Task: estimate the ωB97M-V//ωB97X-D3(BJ) result for the gas-phase dissociative ionization e⁻ + Mg(EtCp)(OH) → Mg(OH) + EtCp⁺ + 2 e⁻ (remark: not checked against measurements; a ground state's spin is unsure).
Answer: E_th (thermochemical, 0 K) 11.41 eV

Q: What does ωB97M-V//ωB97X-D3(BJ) give for the gas-phase dissociative electron attachment e⁻ + SeMe(tBu) → SeMe⁻ + tBu (remark: not checked against measurements)?
A: The E_th (thermochemical, 0 K) is 0.77 eV.

Task: estimate the r2SCAN-D4//ωB97X-D3(BJ) result for the gas-phase dissociative ionization e⁻ + LaCl3(py) → LaCl2(py)⁺ (rearranged) + Cl + 2 e⁻ (py: pyridine) (remark: not checked against measurements).
Answer: E_th (thermochemical, 0 K) 10.37 eV

Q: What does ωB97M-V//ωB97X-D3(BJ) give for the gas-phase dissociative electron attachment e⁻ + Ru(vtms)(CO)4 → Ru(vtms)(CO)3⁻ (rearranged) + CO (vtms: vinyltrimethylsilane) (remark: not checked against measurements)?
A: The E_th (thermochemical, 0 K) is -0.39 eV.

Task: estimate the B2GP-PLYP-D3(BJ)//ωB97X-D3(BJ) result for electron-impact dissociative ionization of gaseous Sc(tBu)Cl₂ to ScCl₂⁺ and neutral tBu, with 2 electrons leaving (remark: not checked against measurements).
Answer: E_th (thermochemical, 0 K) 9.81 eV

Q: What does B2GP-PLYP-D3(BJ)//ωB97X-D3(BJ) give for the gas-phase dissociative electron attachment e⁻ + Sc(NMe2)2(OH) → Sc(NMe2)(OH) + NMe2⁻ (remark: not checked against measurements)?
A: The E_th (thermochemical, 0 K) is 3.32 eV.

Task: estimate the ωB97M-V//ωB97X-D3(BJ) result for the gas-phase dissociative ionization e⁻ + ZrCl3(dmae) → ZrCl3⁺ + dmae + 2 e⁻ (dmae: 2-dimethylaminoethoxo) (remark: not checked against measurements).
Answer: E_th (thermochemical, 0 K) 13.49 eV

Task: estimate the B2GP-PLYP-D3(BJ)//ωB97X-D3(BJ) result for the gas-phase dissociative electron attachment e⁻ + NbPhCl4 → NbCl4 + Ph⁻ (remark: not checked against measurements).
Answer: E_th (thermochemical, 0 K) 1.31 eV

Q: What does CCSD(T)//ωB97X-D3(BJ) give for the gas-phase ion-pair formation e⁻ + PMe2(OtBu) → PMe2⁻ + OtBu⁺ (rearranged) + e⁻ (remark: not checked against measurements)?
A: The E_th (thermochemical, 0 K) is 9.03 eV.

Task: estimate the CCSD(T)//ωB97X-D3(BJ) result for dissociative electron ionisation of isolated BH₂(NiPr₂) (products: BH₂, rearranged NiPr₂⁺, 2 e⁻) (remark: not checked against measurements).
Answer: E_th (thermochemical, 0 K) 10.27 eV

Task: estimate the r2SCAN-D4//ωB97X-D3(BJ) result for the hmds⁻-forming DEA pathway of gaseous GeF(hmds), e⁻ + GeF(hmds) → GeF + hmds⁻ (hmds: bis(trimethylsilyl)amido) (remark: not checked against measurements).
Answer: E_th (thermochemical, 0 K) 1.44 eV

Q: What does B2GP-PLYP-D3(BJ)//ωB97X-D3(BJ) give for the gas-phase dissociative electron attachment e⁻ + ZrCl3(dmae) → ZrCl2(dmae) + Cl⁻ (dmae: 2-dimethylaminoethoxo) (remark: not checked against measurements)?
A: The E_th (thermochemical, 0 K) is 1.51 eV.